When Sr2ZnGe2Si (P63/mmc) is calculated with r2SCAN, the plasma frequency is 1.10 eV, the rms Fermi velocity is 3.90 ×10⁵ m/s, the resistivity times mean free path is 178 ×10⁻¹⁶ Ω m², the lowest plasma frequency is 0.79 eV, the highest plasma frequency is 1.23 eV and the resistivity times mean free path along best axis is 149 ×10⁻¹⁶ Ω m².
When SrScIn (P6₃/mmc, #194) is calculated with r2SCAN, the plasma frequency is 1.44 eV, the rms Fermi velocity is 4.13 ×10⁵ m/s, the resistivity times mean free path is 101 ×10⁻¹⁶ Ω m², the lowest plasma frequency is 1.41 eV, the highest plasma frequency is 1.45 eV and the resistivity times mean free path along best axis is 92.1 ×10⁻¹⁶ Ω m².